[ωB97M-V//ωB97X-D3(BJ)] gaseous InCp, name: (cyclopentadienyl)indium (remark: more diffuse functions might bind the anion more; the ion is at best metastable): In 5p AO contribution to the excess-electron MO (rearranged anion) = 91 %, C 2p AO contribution to the excess-electron MO (rearranged anion) = 5 %, rms radius of the added electron's orbital after rearrangement of the anion = 3.2 Å
[ωB97M-V//ωB97X-D3(BJ)] gaseous In(allyl)Me2, name: (allyl)dimethylindium: In 5p AO contribution to the excess-electron MO (rearranged anion) = 51 %, In 5s AO contribution to the excess-electron MO (rearranged anion) = 18 %, C 2p AO contribution to the excess-electron MO (rearranged anion) = 15 %, H 1s AO contribution to the excess-electron MO (rearranged anion) = 5 %, part of the additional electron's orbital in the structurally rearranged anion not attributable to the isolated atoms' occupied shells = 7 %, rms radius of the added electron's orbital after rearrangement of the anion = 2.4 Å
[ωB97M-V//ωB97X-D3(BJ)] gaseous [InH3]2, name: indium trihydride dimer: In 5p AO contribution to the excess-electron MO (rearranged anion) = 63 %, H 1s AO contribution to the excess-electron MO (rearranged anion) = 24 %, part of the additional electron's orbital in the structurally rearranged anion not attributable to the isolated atoms' occupied shells = 10 %, rms radius of the added electron's orbital after rearrangement of the anion = 2.2 Å